hexagonal InGaO3 (space group P63/mmc) | r2SCAN with independent particles and HSE06's gap, at 589 nm | double refraction at 589 nm (if that is longer than the direct-gap wavelength): 0.013 | refractive index n at 589 nm (below the direct band gap): 1.98
CsBr2F (space group No. 123) | r2SCAN+rVV10 with independent particles and HSE06's gap, at 589 nm | double refraction at 589 nm (if that is longer than the direct-gap wavelength): 0.937
LiYS2 (space group No. 166) | r2SCAN with independent particles and HSE06's gap, at 589 nm | double refraction at 589 nm (if that is longer than the direct-gap wavelength): 0.102 | refractive index n at 589 nm (below the direct band gap): 2.41
vacancy-ordered double perovskite cesium tin(IV) chloride | r2SCAN+rVV10 with independent particles and HSE06's gap, at 589 nm | double refraction at 589 nm (if that is longer than the direct-gap wavelength): 0.000 | refractive index n at 589 nm (below the direct band gap): 1.77
Li2Ge3ON4 (space group No. 29) | r2SCAN+rVV10 with independent particles and HSE06's gap, at 589 nm | double refraction at 589 nm (if that is longer than the direct-gap wavelength): 0.025 | refractive index n at 589 nm (below the direct band gap): 2.08
Sn4O(PO4)2 (space group No. 82) | r2SCAN with independent particles and HSE06's gap, at 589 nm | double refraction at 589 nm (if that is longer than the direct-gap wavelength): 0.033 | refractive index n at 589 nm (below the direct band gap): 2.05
KAsP2O8 (space group No. 147) | r2SCAN with independent particles and HSE06's gap, at 589 nm | double refraction at 589 nm (if that is longer than the direct-gap wavelength): 0.053 | refractive index n at 589 nm (below the direct band gap): 1.65
stannous oxide (space group No. 14) | r2SCAN with independent particles and HSE06's gap, at 589 nm | double refraction at 589 nm (if that is longer than the direct-gap wavelength): 0.194 | refractive index n at 589 nm (below the direct band gap): 2.63
Ti2O3(TeO3) (space group No. 157) | r2SCAN with independent particles and HSE06's gap, at 589 nm | double refraction at 589 nm (if that is longer than the direct-gap wavelength): 0.274 | refractive index n at 589 nm (below the direct band gap): 2.33
NASICON-type NaTi2(AsO4)3 | r2SCAN with independent particles and HSE06's gap, at 589 nm | double refraction at 589 nm (if that is longer than the direct-gap wavelength): 0.001 | refractive index n at 589 nm (below the direct band gap): 1.88
stannous tungstate (space group No. 13) | r2SCAN with independent particles and HSE06's gap, at 589 nm | double refraction at 589 nm (if that is longer than the direct-gap wavelength): 0.271 | refractive index n at 589 nm (below the direct band gap): 2.32
CsZnPSe4 (space group I222) | r2SCAN+rVV10 with independent particles and HSE06's gap, at 589 nm | double refraction at 589 nm (if that is longer than the direct-gap wavelength): 0.217 | refractive index n at 589 nm (below the direct band gap): 2.23
LuSBr (space group No. 59) | r2SCAN with independent particles and HSE06's gap, at 589 nm | double refraction at 589 nm (if that is longer than the direct-gap wavelength): 0.143 | refractive index n at 589 nm (below the direct band gap): 2.15
Rb2Pd3S4 (space group No. 69) | r2SCAN+rVV10 with independent particles and HSE06's gap, at 589 nm | double refraction at 589 nm (if that is longer than the direct-gap wavelength): 0.275 | refractive index n at 589 nm (below the direct band gap): 2.89
orthorhombic silicon disulfide | r2SCAN+rVV10 with independent particles and HSE06's gap, at 589 nm | double refraction at 589 nm (if that is longer than the direct-gap wavelength): 0.215 | refractive index n at 589 nm (below the direct band gap): 2.13
GaSbO4 (space group I41md) | r2SCAN+rVV10 with independent particles and HSE06's gap, at 589 nm | double refraction at 589 nm (if that is longer than the direct-gap wavelength): 0.084 | refractive index n at 589 nm (below the direct band gap): 1.97
niobium(V) oxide (space group No. 92) | r2SCAN with independent particles and HSE06's gap, at 589 nm | double refraction at 589 nm (if that is longer than the direct-gap wavelength): 0.071 | refractive index n at 589 nm (below the direct band gap): 2.23
diboron trisulfide (space group No. 176) | r2SCAN+rVV10 with independent particles and HSE06's gap, at 589 nm | double refraction at 589 nm (if that is longer than the direct-gap wavelength): 0.767 | refractive index n at 589 nm (below the direct band gap): 2.34
beta-yttrium sulfide fluoride | r2SCAN with independent particles and HSE06's gap, at 589 nm | double refraction at 589 nm (if that is longer than the direct-gap wavelength): 0.082 | refractive index n at 589 nm (below the direct band gap): 2.16
potassium disulfide (space group No. 189) | r2SCAN+rVV10 with independent particles and HSE06's gap, at 589 nm | double refraction at 589 nm (if that is longer than the direct-gap wavelength): 0.290 | refractive index n at 589 nm (below the direct band gap): 1.84
β-TeO2 (space group Pbca) | r2SCAN with independent particles and HSE06's gap, at 589 nm | double refraction at 589 nm (if that is longer than the direct-gap wavelength): 0.245 | refractive index n at 589 nm (below the direct band gap): 2.23
GaTeI (space group Pmn21) | r2SCAN+rVV10 with independent particles and HSE06's gap, at 589 nm | double refraction at 589 nm (if that is longer than the direct-gap wavelength): 0.142 | refractive index n at 589 nm (below the direct band gap): 2.85
Ba3Hf2O7 (space group No. 139) | r2SCAN with independent particles and HSE06's gap, at 589 nm | double refraction at 589 nm (if that is longer than the direct-gap wavelength): 0.025 | refractive index n at 589 nm (below the direct band gap): 2.02
ilmenite TiSnO3 | r2SCAN+rVV10 with independent particles and HSE06's gap, at 589 nm | double refraction at 589 nm (if that is longer than the direct-gap wavelength): 0.198 | refractive index n at 589 nm (below the direct band gap): 2.52
SrMg2MoN4 (space group No. 121) | r2SCAN with independent particles and HSE06's gap, at 589 nm | double refraction at 589 nm (if that is longer than the direct-gap wavelength): 0.017 | refractive index n at 589 nm (below the direct band gap): 2.49
KCaTaS4 (space group Pnma) | r2SCAN+rVV10 with independent particles and HSE06's gap, at 589 nm | double refraction at 589 nm (if that is longer than the direct-gap wavelength): 0.131 | refractive index n at 589 nm (below the direct band gap): 2.15
CsRbBr6 (space group No. 4) | r2SCAN with independent particles and HSE06's gap, at 589 nm | double refraction at 589 nm (if that is longer than the direct-gap wavelength): 1.079 | refractive index n at 589 nm (below the direct band gap): 2.19
uranyl difluoride (space group No. 166) | r2SCAN+rVV10 with independent particles and HSE06's gap, at 589 nm | double refraction at 589 nm (if that is longer than the direct-gap wavelength): 0.310 | refractive index n at 589 nm (below the direct band gap): 1.70
Li4SrP2 (space group No. 166) | r2SCAN+rVV10 with independent particles and HSE06's gap, at 589 nm | double refraction at 589 nm (if that is longer than the direct-gap wavelength): 0.271 | refractive index n at 589 nm (below the direct band gap): 2.95
Hg3Ge3Si5O17 (space group No. 1) | r2SCAN with independent particles and HSE06's gap, at 589 nm | double refraction at 589 nm (if that is longer than the direct-gap wavelength): 0.443 | refractive index n at 589 nm (below the direct band gap): 1.77
K16Si7O12 (space group No. 218) | r2SCAN with independent particles and HSE06's gap, at 589 nm | double refraction at 589 nm (if that is longer than the direct-gap wavelength): 0.000 | refractive index n at 589 nm (below the direct band gap): 2.03
BaCu2O2 (space group No. 141) | r2SCAN+rVV10 with independent particles and HSE06's gap, at 589 nm | double refraction at 589 nm (if that is longer than the direct-gap wavelength): 0.050 | refractive index n at 589 nm (below the direct band gap): 2.39